| Crystal | Symmetry | Case | Method | Remark | Orientationally averaged effective hole mass (harmonic average) [mₑ] |
|---|---|---|---|---|---|
| layered lithium niobite | - | - | DFT (LDA) | - | 0.641 |
| Ge2BiSb3Te8 | Cm | - | GLLB-SC | - | 0.319 |
| SnCd4SiO8 | F-43m | - | PBE+D3 | doubtful | 1.313 |
| Zn2NaKF6 | Fm-3m | ε_[001] = +1.5%, uniaxial | PW91 | doubtful | 1.134 |